Simulation summary

Sn3S5Se (P31m, no. 157), biaxially strained by -1.5% in the (0001) plane by rVV10 (remark: without LO-TO splitting) -> highest zone-center phonon frequency 314 cm-1
Y3CuNi2 (P4/mmm, no. 123) by HSE06 -> density of states within about 0.2 eV of the Fermi level 0.500 states/eV per atom
NbCrCo (Imma, no. 74), pressurized to 6 GPa by BEEF-vdW -> volume 13.0 Å³/atom
Ni5GeAs (P4/mmm, no. 123) by r2SCAN -> density 8.777 g/cm³, mean distance to the nearest neighbour 2.377 Å, lattice constant a 3.632 Å, lattice constant c 6.326 Å, mean distance from the Ge site to its 12 nearest neighbours 2.514 Å
Mn4TlAl (Cmmm) by PBEsol -> density of states within about 0.2 eV of the Fermi level 0.966 states/eV per atom, shear modulus (Hill average) 91.75 GPa, Young's modulus (Hill average) 236.7 GPa, Poisson's ratio (Hill average) 0.290, longitudinal speed of sound in a polycrystal 5.634 km/s, transverse speed of sound in a polycrystal 3.064 km/s
L12 VPd3, +2.25% uniaxial deformation along [111], cell otherwise fixed by WC (remark: not the ground state) -> net magnetic moment 0.31 μB/atom
Lu4N2O3 (C2/m, no. 12) by r²SCAN+D3(BJ)-ATM -> mean electronic relative permittivity 5.048, long-wavelength refractive index (mean over directions) 2.247
Ba2TiTaO6 (P4/mmm, no. 123) by MACE-MPA-0 (machine-learned potential) -> volume 13.7 Å³/atom